Calculated properties

Task: estimate the HSE06 hybrid DFT result for orthorhombic Ca$_3$SeSiC$_2$ (No. 65) (remark: doubtful: the cell and its end members may not have kept one structure).
Answer: energy relative to the composition-weighted average of Ca$_3$SeC$_3$ and Ca$_3$SeSi$_3$ in their Cmmm forms 329.1 meV atom⁻¹

Task: estimate the r²SCAN+rVV10 result for cubic Si$_3$P$_4$ (No. 227).
Answer: ΔH$_f$ -0.02 eV atom⁻¹

Task: estimate the HSE06 hybrid DFT result for RbCd4P2Sb (R-3m) (on the lattice of RbCd4P2As).
Answer: calculated E$_{gap}$ 0.48 eV

Q: What does DFT (PBEsol) give for PdNi2Sn (P4/mmm) (remark: without LO-TO splitting)?
A: The maximum zone-center phonon frequency (no LO-TO splitting) is 250 1/cm.

Task: estimate the PET-OMat-S (machine-learned potential) result for YPt2B2C (I4/mmm).
Answer: volume 13.0 Å³ per atom

Task: estimate the r2SCAN meta-GGA result for cubic ordered Mg$_{0.75}$Hg$_{0.25}$Te (No. 215) (+3% uniaxial strain along [001]).
Answer: lowest zone-center optical phonon frequency (negative if imaginary) 33.67 1/cm

Task: estimate the PET-OMat-S (machine-learned potential) result for orthorhombic ordered In$_{1.5}$Ga$_{0.5}$NAs (No. 35).
Answer: volume 20.8 Å³ per atom

Q: What does r²SCAN+SOC give for antiperovskite Co$_3$InN?
A: The density of states within about 0.2 eV of the Fermi energy is 0.341 states/eV per atom, the highest spin magnetic moment among all atomic sites is 1.103 Bohr magnetons and the magnitude of the largest atomic orbital magnetic moment is 0.036 Bohr magnetons.

Q: What does r2SCAN meta-GGA give for RbKP2F8 (C2) (on the lattice of RbKAs2F8) (remark: without LO-TO splitting)?
A: The maximum zone-center phonon frequency (no LO-TO splitting) is 801 1/cm.

Task: estimate the DFT-LDA result for tetragonal LaRuGe$_3$ (No. 107).
Answer: volume 19.0 Å³ per atom

Q: What does DFT (PBEsol) give for Cd3Zn3SeTe5 (P3m1) (+1% uniaxial strain along [0001])?
A: The calculated E$_g$ (direct) is 0.222 eV.

Task: estimate the DFT (PBEsol) result for HfTiPd2Cu2Al2 (P-4m2).
Answer: calculated E$_{gap}$ 0.00 eV

Task: estimate the rSCAN result for cubic ordered PtAl$_{0.25}$Ga$_{0.75}$ (No. 229) (remark: doubtful: it includes the strain energy of another functional's geometry).
Answer: ΔH$_f$ -0.61 eV atom⁻¹

Q: What does MS0 give for orthorhombic Ca$_4$AsPF$_2$ (No. 25)?
A: The electron effective mass m* is 0.35 m_e.

Q: What does revTPSS give for orthorhombic Ti$_6$N (No. 65)?
A: The density of states within about 0.2 eV of the Fermi energy is 0.735 states/eV per atom.

Task: estimate the EAM (force field) result for cubic WMoNiAl (No. 216).
Answer: lowest zone-center optical phonon frequency (negative if imaginary) 170.4 1/cm